Relaxed structures from a DFT study of SiHCl2 adsorbed on Ni-terminated δ-Ni2Si(100) (axes b < a < c) precovered with 13.4 Si per nm²

They can include metastable forms and reference structures, such as a clean host or a free molecule. Learned potentials proposed many of the starting structures, and made any amorphous part.

A slab (Cl2HNi48Si39), relaxed in rev-vdW-DF2 with the first 32 atoms held:
90
Lattice="10.2355 0 0 -0.551 10.2207 0 0 0 25" pbc="T T F"
Ni 0.311 1.679 6
Ni 7.85 4.234 6
Ni 5.154 6.789 6
Ni 2.457 9.344 6
Ni 4.737 0.949 6.646
Ni 2.041 3.504 6.646
Ni 9.58 6.059 6.646
Ni 6.883 8.614 6.646
Si 9.008 0.055 6.872
Si 6.311 2.61 6.872
Si 3.615 5.165 6.872
Si 0.918 7.72 6.872
Si 2.542 1.332 7.232
Si -0.155 3.887 7.232
Si 7.384 6.443 7.232
Si 4.687 8.998 7.232
Ni 8.507 2.226 7.459
Ni 5.81 4.782 7.459
Ni 3.114 7.337 7.459
Ni 0.417 9.892 7.459
Ni 6.777 0.401 8.104
Ni 4.081 2.956 8.104
Ni 1.384 5.511 8.104
Ni 8.923 8.067 8.104
Ni 0.762 2.154 8.508
Ni 8.3 4.709 8.508
Ni 5.604 7.264 8.508
Ni 2.907 9.819 8.508
Ni 9.268 0.329 9.154
Ni 6.571 2.884 9.154
Ni 3.874 5.439 9.154
Ni 1.178 7.994 9.154
Si 5.001 1.226 9.315
Si 2.302 3.783 9.291
Si 9.847 6.337 9.306
Si 7.142 8.894 9.294
Si 8.777 2.486 9.733
Si 6.05 5.074 9.713
Si 3.37 7.619 9.696
Si 0.693 10.164 9.688
Ni 2.804 1.605 9.917
Ni 0.106 4.166 9.91
Ni 7.651 6.728 9.885
Ni 4.933 9.265 9.931
Ni 7.242 0.856 10.588
Ni 4.523 3.486 10.641
Ni 1.902 6.012 10.648
Ni 9.425 8.601 10.68
Ni 7.789 4.209 11.004
Ni 0.268 1.525 11.127
Ni 4.998 6.705 11.154
Ni 2.342 9.22 11.195
Ni 2.005 3.477 11.549
Ni 4.661 0.915 11.592
Ni 9.5 6.023 11.564
Ni 6.871 8.542 11.556
Si 6.229 2.524 11.899
Si 0.844 7.619 11.981
Si 8.377 10.186 12.042
Si 2.454 1.285 12.144
Si 10.019 3.819 12.144
Si 3.536 5.083 12.12
Si 7.274 6.352 12.096
Si 4.653 8.929 12.173
Ni 8.434 2.241 12.419
Ni 5.835 4.676 12.576
Ni 3.124 7.31 12.845
Ni 0.354 9.889 12.84
Ni 6.728 0.301 13.034
Ni 1.246 5.434 13.045
Ni 3.914 2.886 13.228
Ni 8.754 7.832 13.206
Si 2.446 9.365 13.718
Si 0.077 1.601 13.812
Si 5.063 6.564 13.864
Si 1.797 3.333 14.039
Si 7.551 3.917 14.045
Si 4.665 0.876 14.097
Si 9.302 5.69 14.054
Si 6.691 8.413 14.058
Si 8.074 1.652 14.687
Si 1.82 7.014 14.704
Si 0.042 8.592 14.72
Si 5.135 4.258 14.8
Si 6.502 0.045 15.473
Si 0.925 5.02 15.531
Si -0.171 9.585 16.838
Cl 1.819 0.863 16.995
H 8.757 10.196 17.203
Cl 0.237 8.136 18.259

A slab (Cl2HNi48Si39), relaxed in rev-vdW-DF2 with the first 32 atoms held:
90
Lattice="10.2355 0 0 -0.551 10.2207 0 0 0 25" pbc="T T F"
Ni 0.311 1.679 6
Ni 7.85 4.234 6
Ni 5.154 6.789 6
Ni 2.457 9.344 6
Ni 4.737 0.949 6.646
Ni 2.041 3.504 6.646
Ni 9.58 6.059 6.646
Ni 6.883 8.614 6.646
Si 9.008 0.055 6.872
Si 6.311 2.61 6.872
Si 3.615 5.165 6.872
Si 0.918 7.72 6.872
Si 2.542 1.332 7.232
Si -0.155 3.887 7.232
Si 7.384 6.443 7.232
Si 4.687 8.998 7.232
Ni 8.507 2.226 7.459
Ni 5.81 4.782 7.459
Ni 3.114 7.337 7.459
Ni 0.417 9.892 7.459
Ni 6.777 0.401 8.104
Ni 4.081 2.956 8.104
Ni 1.384 5.511 8.104
Ni 8.923 8.067 8.104
Ni 0.762 2.154 8.508
Ni 8.3 4.709 8.508
Ni 5.604 7.264 8.508
Ni 2.907 9.819 8.508
Ni 9.268 0.329 9.154
Ni 6.571 2.884 9.154
Ni 3.874 5.439 9.154
Ni 1.178 7.994 9.154
Si 5.003 1.223 9.296
Si 2.305 3.784 9.309
Si 9.844 6.335 9.288
Si 7.145 8.892 9.311
Si 8.752 2.51 9.734
Si 6.067 5.071 9.688
Si 3.382 7.608 9.698
Si 0.695 10.149 9.711
Ni 2.813 1.614 9.89
Ni 0.11 4.162 9.908
Ni 7.641 6.717 9.916
Ni 4.941 9.259 9.929
Ni 7.205 0.89 10.588
Ni 1.856 6.049 10.643
Ni 9.425 8.539 10.638
Ni 4.59 3.488 10.686
Ni 0.292 1.618 11.005
Ni 7.696 4.178 11.129
Ni 2.384 9.197 11.148
Ni 5.038 6.665 11.195
Ni 9.551 6.02 11.544
Ni 4.667 0.94 11.559
Ni 2.011 3.422 11.57
Ni 6.855 8.536 11.585
Si 8.375 10.188 11.899
Si 6.229 2.525 12.048
Si 3.517 5.086 11.983
Si 2.461 1.222 12.104
Si 10.011 3.819 12.141
Si 7.338 6.35 12.145
Si 0.838 7.641 12.102
Si 4.623 8.965 12.17
Ni 8.525 2.151 12.42
Ni 0.313 9.912 12.576
Ni 5.811 4.715 12.85
Ni 3.083 7.353 12.816
Ni 6.683 0.345 13.03
Ni 1.304 5.372 13.036
Ni 3.86 2.778 13.228
Ni 8.861 7.894 13.22
Si 5.167 6.777 13.719
Si 7.782 3.991 13.821
Si 2.237 9.236 13.861
Si 0.006 1.364 14.046
Si 9.415 5.804 14.031
Si 4.548 0.737 14.064
Si 1.682 3.209 14.055
Si 6.814 8.534 14.087
Si 7.953 1.762 14.694
Si 4.524 4.372 14.73
Si 2.841 6.052 14.679
Si -0.073 9.186 14.796
Si 6.441 0.096 15.469
Si 0.912 5.037 15.522
Si 5.351 4.515 16.925
Cl 7.137 5.588 16.956
H 4.407 5.28 17.787
Cl 5.648 2.693 17.856

A slab (Ni48Si38), relaxed in rev-vdW-DF2 with the first 32 atoms held:
86
Lattice="10.2355 0 0 -0.551 10.2207 0 0 0 25" pbc="T T F"
Ni 0.311 1.679 6
Ni 7.85 4.234 6
Ni 5.154 6.789 6
Ni 2.457 9.344 6
Ni 4.737 0.949 6.646
Ni 2.041 3.504 6.646
Ni 9.58 6.059 6.646
Ni 6.883 8.614 6.646
Si 9.008 0.055 6.872
Si 6.311 2.61 6.872
Si 3.615 5.165 6.872
Si 0.918 7.72 6.872
Si 2.542 1.332 7.232
Si -0.155 3.887 7.232
Si 7.384 6.443 7.232
Si 4.687 8.998 7.232
Ni 8.507 2.226 7.459
Ni 5.81 4.782 7.459
Ni 3.114 7.337 7.459
Ni 0.417 9.892 7.459
Ni 6.777 0.401 8.104
Ni 4.081 2.956 8.104
Ni 1.384 5.511 8.104
Ni 8.923 8.067 8.104
Ni 0.762 2.154 8.508
Ni 8.3 4.709 8.508
Ni 5.604 7.264 8.508
Ni 2.907 9.819 8.508
Ni 9.268 0.329 9.154
Ni 6.571 2.884 9.154
Ni 3.874 5.439 9.154
Ni 1.178 7.994 9.154
Si 5.002 1.225 9.316
Si 2.303 3.787 9.294
Si 9.849 6.339 9.312
Si 7.142 8.895 9.292
Si 8.777 2.487 9.729
Si 6.053 5.069 9.713
Si 3.369 7.616 9.7
Si 0.693 10.159 9.698
Ni 2.803 1.606 9.911
Ni 0.111 4.164 9.911
Ni 7.649 6.728 9.886
Ni 4.932 9.263 9.93
Ni 7.244 0.859 10.591
Ni 4.527 3.478 10.638
Ni 1.879 6.048 10.67
Ni 9.435 8.586 10.674
Ni 7.793 4.205 11.003
Ni 0.268 1.545 11.115
Ni 5.024 6.706 11.133
Ni 2.34 9.201 11.191
Ni 2.01 3.481 11.549
Ni 6.869 8.546 11.548
Ni 4.659 0.912 11.592
Ni 9.511 6.013 11.561
Si 6.232 2.519 11.908
Si 8.383 10.182 12.037
Si 2.454 1.289 12.134
Si 3.547 5.085 12.103
Si 7.29 6.359 12.099
Si 0.812 7.638 12.096
Si 10.021 3.82 12.15
Si 4.651 8.926 12.175
Ni 8.441 2.237 12.428
Ni 5.843 4.678 12.564
Ni 3.141 7.291 12.818
Ni 0.352 9.914 12.81
Ni 6.731 0.299 13.033
Ni 1.261 5.418 13.048
Ni 3.914 2.879 13.231
Ni 8.784 7.85 13.19
Si 2.43 9.347 13.703
Si 0.078 1.583 13.854
Si 5.065 6.564 13.857
Si 7.561 3.923 14.04
Si 4.663 0.858 14.091
Si 1.8 3.343 14.054
Si 9.302 5.711 14.063
Si 6.71 8.404 14.052
Si 8.071 1.654 14.695
Si 1.726 7.11 14.651
Si 5.144 4.261 14.786
Si -0.076 8.798 14.874
Si 6.508 0.035 15.465
Si 0.934 5.084 15.529
